Simulation summary

Q: What does r2SCAN give for a neutral Sn-on-Sb antisite defect in a sheet of SnBiSbTe4 (28-site supercell, all Δμ = 0 relative to the elemental phases)?
A: The defect formation enthalpy ΔHf is -0.02 eV.

Task: estimate the PET-OMAD-S (machine-learned potential) result for RuGeSi [P4/nmm, #129].
Answer: softest optical mode frequency at q = 0 (negative if unstable) -62.89 cm-1

Task: estimate the LDA result for a neutral Hf vacancy in HfRh2Ga [I4/mmm] (32-atom cell).
Answer: density of states within about 0.4 eV of the Fermi energy 0.365 states/eV per atom

Task: estimate the vdW-DF-C09 result for CoNiSi [Pnma].
Answer: density of states within about 0.4 eV of the Fermi energy 0.799 states/eV per atom

Q: What does HSE06 give for the (010) surface of B4NP2As [Cm] (6.1 Å film)?
A: The calculated direct band gap is 2.166 eV.

Task: estimate the HSE06 result for the (10-10) surface of NbCrSi [P-62m] (5.7 Å film).
Answer: calculated electronic band gap 0.00 eV

Task: estimate the LDA result for BaCaLa [P4/nmm, #129].
Answer: density of states within about 0.2 eV of the Fermi energy 1.422 states/eV per atom

Task: estimate the PBEsol result for SrCa2Ni9 [R-3m, #166].
Answer: V/N 14.2 Å³/atom

Task: estimate the rev-vdW-DF2 result for LiHAlPO5 [P-1, #2].
Answer: calculated maximum bandgap in the neighbourhood of the Fermi energy 5.990 eV and calculated highest occupied to lowest unoccupied eigenvalue gap 5.990 eV

Q: What does r²SCAN+rVV10 give for Pd substituting for Nb in cubic double perovskite strontium aluminum niobate (substitution level 1/4)?
A: The energy of substitution is 10.70 eV.

Task: estimate the PET-OMat-S (machine-learned potential) result for the CuNiSbS3(010) surface [P2_12_12_1, #19] (thickness t = 11.1 Å).
Answer: γ_surf 0.50 J m-2

Q: What does MS1 give for La2FeCoO6 [R-3, #148]?
A: The magnetic moment per atom is 0.50 μB per atom.

Task: estimate the PBEsol result for Ag21AlSn2 [Immm, #71].
Answer: V/N 17.0 Å³/atom

Task: estimate the HSE06 result for Na6LaLuAs4 [C2/m, #12] (remark: doubtful: it includes the strain energy of another functional's geometry).
Answer: ΔE_mix vs. P-3m1 Na3LaAs2 and P-3m1 Na3LuAs2 9.780 meV atom⁻¹

Q: What does r2SCAN give for the Mg3PtGa3Ge2(10-10) surface [P-62m, #189] (thickness t = 11.7 Å)?
A: The γ_surf is 0.80 J m-2.

Q: What does PBEsol give for the Zr2Ta3Ge4(010) surface [P2_1/c, #14] (thickness t = 13.9 Å)?
A: The workfunction is 3.71 eV.